HSE gives NiMn3Sn2(PO4)6 [P1] a sizes of the largest moments within atomic spheres (Mn) of 4.08 μB and a sizes of the largest moments within atomic spheres (Ni) of 1.73 μB.
r²SCAN gives Fe5HfTi4 [P4/mmm, #123] a net magnetic moment of 0.00 μB/atom.
r²SCAN gives AuCaSi [Imm2, #44] a plasma frequency of 3.74 eV, a rms Fermi velocity of 6.08 ×10⁵ m/s, a resistivity times mean free path of 23.2 ×10⁻¹⁶ Ω m², a lowest plasma frequency of 3.54 eV, a highest plasma frequency of 3.87 eV and a resistivity times mean free path along best axis of 18.5 ×10⁻¹⁶ Ω m².
r²SCAN predicts that Ca2CuGeSi2 [Fmmm, #69] has a mean Bader basin volume (Ca) of 14.2 Å³, a mean Bader basin volume (Cu) of 19.8 Å³, a mean Bader basin volume (Ge) of 27.2 Å³ and a mean Bader basin volume (Si) of 24.1 Å³.
r2SCAN+U shifted to the HSE06 gap predicts that CsO7Rb2U2 [Cmcm, #63] has an onset of direct absorption at 1 per μm of 4.26 eV, a calculated onset above band gap of 1.30 eV, an onset of direct absorption at 10 per μm of 4.51 eV, a direct absorption at 589 nm of 0.00 per μm and an efficiency of an ideal solar cell 0.5 μm thick by direct absorption of 0.3 %.
r²SCAN predicts that Mg4MoRh5 [P4/mmm] has an interband ε2 (3 eV) of 12 and an interband ε2 (5 eV) of 6.6.
r²SCAN gives CuSiSr [P63/mmc, #194] an elastic constant (C11) of 109 GPa, an elastic constant (C12) of 67.9 GPa, an elastic constant (C13) of 29.9 GPa, an elastic constant (C33) of 102 GPa and an elastic constant (C44) of 34.4 GPa.
r²SCAN predicts that Mg4Pd5Ta [P4/mmm, #123] has an interband ε2 (0.5 eV) of 80, an interband ε2 (0.75 eV) of 54, an interband ε2 (1 eV) of 40, an interband ε2 (1.25 eV) of 23, an interband ε2 (1.5 eV) of 16 and an interband ε2 (2 eV) of 15.
r²SCAN gives Co3GeZr4 [Pm, #6] a magnetisation of 0.050 T and a spin polarisation at Fermi level of -8 %.
r²SCAN predicts that Co2RhTa [P4/mmm, #123] has a log moment slope with log volume of 2.00 and a hydrostatic bulk modulus of 218 GPa.
r²SCAN gives FeGa2MnRh4 [P4/mmm, #123] an electrons per atom (filled shells, Ga 4s) of 1.2, a band centre from the Fermi level (filled shells, Ga 4s) of -7.49 eV, an electrons per atom (filled shells, Ga 4p) of 2.3 and a band centre from the Fermi level (filled shells, Ga 4p) of -4.03 eV.
r²SCAN predicts that AgPd2PtSc4 [R-3m, #166] has a plasma frequency of 4.72 eV, a rms Fermi velocity of 5.24 ×10⁵ m/s, a resistivity times mean free path of 12.4 ×10⁻¹⁶ Ω m², a lowest plasma frequency of 4.70 eV, a highest plasma frequency of 4.75 eV and a resistivity times mean free path along best axis of 12.4 ×10⁻¹⁶ Ω m².
r²SCAN predicts that AgCo2Zn3 [Cmmm, #65] has a field gradient Vzz (Co) of 1.45 ×10²¹ V/m², a field gradient's asymmetry (Co) of 0.65, a quadrupole coupling size (Co) of 14.8 MHz, a highest NQR line (Co) of 3.02 MHz, a field gradient Vzz (Ag) of 8.01 ×10²¹ V/m² and a field gradient's asymmetry (Ag) of 0.25.
r2SCAN+U predicts that F6MoZn [P-31c, #163] has a density of 4.45 g/cm³.
r²SCAN predicts that Ca2PdSn [Amm2, #38] has a plasma frequency of 3.72 eV, a rms Fermi velocity of 5.29 ×10⁵ m/s, a resistivity times mean free path of 20.1 ×10⁻¹⁶ Ω m², a lowest plasma frequency of 2.52 eV, a highest plasma frequency of 5.35 eV and a resistivity times mean free path along best axis of 11.0 ×10⁻¹⁶ Ω m².
r2SCAN+rVV10 gives AmBaCl6 [R-3, #148] an electron density of states mass of 11 m_e, an effective density of conduction states at 300 K of 8.6e+20 per cm³, a distance to the next conduction band of its spin of 0.00 eV, a distance to the conduction bottom of the other spin of 2.18 eV, a hole mass of 6.3 m_e and a hole density of states mass of 6.6 m_e.
r2SCAN shifted to the HSE06 gap gives LaCuSnS3 [Pnma] a refractive index at long wavelengths of 3.09, an electronic permittivity of 9.55, a refractive index at 589 nm of 3.58, a birefringence at long wavelengths of 0.316, a birefringence at 589 nm of 0.662 and an onset of direct absorption at 1 per μm of 1.51 eV.
r²SCAN gives AgInSr [Imm2, #44] a resistivity times mean free path along worst axis of 36.6 ×10⁻¹⁶ Ω m².
r²SCAN gives Ac4Cu3GaO12 [Im-3m] a volume of 12.1 Å³/atom.
r²SCAN predicts that F6KRbTc [P-31c, #163] has a field gradient Vzz (F) of 10.5 ×10²¹ V/m² and a field gradient's asymmetry (F) of 0.12.
r²SCAN predicts that AsKMoO6 [Pnma, #62] has a mean Bader basin volume (K) of 18.4 Å³, a mean Bader basin volume (Mo) of 9.1 Å³, a mean Bader basin volume (As) of 7.7 Å³ and a mean Bader basin volume (O) of 14.9 Å³.
r²SCAN gives AcCuGa6 [P4/mmm, #123] a unscreened plasma energy of free electrons of 4.84 eV, a least unscreened plasma energy over polarisations of 3.69 eV, a lowest plasmon of 13.69 eV, a plasmonic quality −ε1/ε2 at 633 nm of 0.02, a sunlight absorbed by an opaque piece of 34 % and a daylight through a 10 nm film of 16 %.
r2SCAN+rVV10 predicts that Co2Te6V [C2/m, #12] has a mean Bader charge (Co) of 0.12 e, a mean Bader charge (V) of 1.13 e and a mean Bader charge (Te) of -0.23 e.
r2SCAN+rVV10 predicts that As5La6 [C2/m, #12] (remark: metallic, and in good metals electrons carry most of the heat) has a bulk over shear modulus of 1.67, a longitudinal sound speed of 4.23 km/s, a transverse sound speed of 2.44 km/s, a mean sound speed of 2.71 km/s, a Debye temperature of 255 K and a minimum lattice thermal conductivity of 0.51 W/(m K).
r2SCAN+rVV10 predicts that Na3Sc2Te6Ti [C2/m, #12] has an electrons per atom (filled shells, Sc 3d) of 1.7, an electrons per atom (filled shells, Ti 3d) of 2.7, a band centre from the valence band top (filled shells, Ti 3d) of -1.77 eV, an electrons per atom (filled shells, Te 5s) of 1.8, a band centre from the valence band top (filled shells, Te 5s) of -10.96 eV and an electrons per atom (filled shells, Te 5p) of 4.9.
r²SCAN predicts that Ni9IrGe2 [P4/mmm] has a calculated band gap with spin-orbit coupling of 0.00 eV.
r²SCAN gives Hf3MnN8Sc3 [R-3m, #166] an electrons per atom (filled shells, Mn 3d) of 5.1, a band centre from the Fermi level (filled shells, Mn 3d) of -4.14 eV, an electrons per atom (filled shells, Sc 3d) of 1.4, a band centre from the Fermi level (filled shells, Sc 3d) of -3.86 eV, an electrons per atom (filled shells, Hf 5d) of 2.1 and a band centre from the Fermi level (filled shells, Hf 5d) of -4.49 eV.
r²SCAN gives AlGe2MgMn2 [P4mm, #99] a plasma frequency of 3.43 eV, a rms Fermi velocity of 4.60 ×10⁵ m/s, a resistivity times mean free path of 20.4 ×10⁻¹⁶ Ω m², a lowest plasma frequency of 2.36 eV, a highest plasma frequency of 3.86 eV and a resistivity times mean free path along best axis of 16.7 ×10⁻¹⁶ Ω m².
HSE gives CoS4V2 [C2/m, #12] an electron mass in the lightest direction of 0.73 m_e, an electron mass in the heaviest direction of 2.3 m_e, an electron density of states mass of 0.89 m_e, an effective density of conduction states at 300 K of 2.1e+19 per cm³, a hole mass of 0.91 m_e and a hole mass in the lightest direction of 0.62 m_e.
r²SCAN predicts that F3Pd [R-3c, #167] has a states at the Fermi level of 0.15 per eV per atom.
HSE predicts that Rb3Se4V [I-43m, #217] has a calculated least direct gap of 2.11 eV and a calculated band gap with spin-orbit coupling of 2.04 eV.
r²SCAN gives CuLa2ScSe5 [Cmc21, #36] a mean Bader charge (La) of 1.84 e, a mean Bader charge (Cu) of 0.35 e, a mean Bader charge (Sc) of 1.77 e and a mean Bader charge (Se) of -1.16 e.